formula	symmetry	case	method	result
reaction CH3CH* + O* → CH2CH* + OH* on the W(110) surface	-	-	RPBE//rev-vdW-DF2	energy barrier measured from the isolated adsorbed reactants 1.44 eV
BN	F-43m	Ga on B's site	DD-RSH-CAM	shortest Ga–N bond length, q = 0 1.78 Å; off-center distance of the Ga dopant, charge state 0 0.00 Å